Calculated properties

Ti$_2$Sc$_2$O$_7$ [C2/m, no. 12] / HSE06 hybrid DFT / electronic dielectric constant 3.95 / optical index n 1.99 / optical birefringence 0.089 / below-gap reflectance 0.109 / electronic contribution to the polarizability 17.0 Å³ per formula unit